Q: What does RPBE//rev-vdW-DF2 give for cyclo[CCH(O)CHCHCHCH] adsorbed on Mo(111) (remark: the same calculation in rev-vdW-DF2 missed its lab check)?
A: The formation energy referenced to gas-phase H₂O, CH₄ and H₂ is 7.13 eV.

Q: What does HSE06 give for a C vacancy near the interface of SiO2 on 4H-SiC(11-20) (2.2 Å into the 4H-SiC from interface 2, at a site bonded to 4 Si, Fermi level at the VBM of 4H-SiC, against graphite) (remark: one site in one model; not checked against measurements)?
A: The ΔHf (q = -2) is 8.44 eV.

Q: What does r2SCAN give for N on O's site in amorphous In-Ga-Zn oxide (In:Ga:Zn = 1:2:1) (at an O site originally bonded to Ga at 1.95 Å, Ga at 1.98 Å, Zn at 2.03 Å, In at 2.16 Å, Fermi level at the conduction band minimum, against ½N2 and ½O2) (remark: a learned potential made the glass; not checked against measurements, and a related check on crystals missed; a single hole may be bound too weakly; one site in one model)?
A: The charged-state formation energy (q = 0) is 4.68 eV.

Task: estimate the HSE06 result for N-doped amorphous In-Zn-O (one N_O, In:Zn = 2:1) (O site, d(O–Zn) = 1.94, 2.03 Å and d(O–In) = 2.19, 2.20 Å in the defect-free cell, EF = E_CBM, chemical potentials from ½N₂ and ½O₂) (remark: a learned potential made the glass; not checked against measurements, and a related check on crystals missed; one site in one model).
Answer: charged-state formation energy (q = +1) 5.20 eV and charged-state formation energy (q = -1) 4.25 eV